Simulation summary

r²SCAN+rVV10 predicts that a surface Al atom (bonded to 6 Ni and 3 Al, and to N of the adsorbate; 0.2 Å above the adsorbate-free surface's top heavy atom) beside intact adsorbed SiH3(NEt2) on bare, unpassivated (110) NiAl (coverage 1.08 per nm²) has a shortest Al–Ni bond length of 2.41 Å, a maximum Al–Ni bond length of 2.65 Å, an Al-Al bond length (min) of 2.90 Å, a d_max(Al–Al) of 2.96 Å and a bond length between surface Al and adsorbate N of 2.16 Å.